Simulation summary

We ran PBE0@PBE on a sheet of MoW3S4Te4 (remark: doubtful) and found that its electron affinity χ is 4.02 eV.
When the LuLaO₃(112̄0) surface [#156] (5.6 Å thick) is calculated with PBEsol, the electron affinity χ is 1.44 eV.
We ran HSE06@PBE on the Al₂GaP₃(112̄0) surface [#156] (3.9 Å thick) and found that its electron affinity χ is 3.47 eV.
When the GeSc₂Te₄(100) surface [#119] (5.8 Å thick) is calculated with PBE, the electron affinity χ is 4.20 eV.
We ran r2SCAN on the CdSiNSb(112̄0) surface [#156] (5.9 Å thick) and found that its electron affinity χ is 4.07 eV.
When the A-La₂O₃(0001) surface (12.1 Å thick) is calculated with PBE+D3, the electron affinity χ is 1.42 eV. Measurements on La2O3 (P-3m1) find an electron affinity of 1.9 eV.
When the (100) surface of In2SeS [Pmn21] (8.2 Å film) is calculated with HSE06@PBE, the electron affinity χ is 4.25 eV.
When the In₂S₃(112̄0) surface [#148] (9.7 Å thick) is calculated with r2SCAN, the electron affinity χ is 5.17 eV.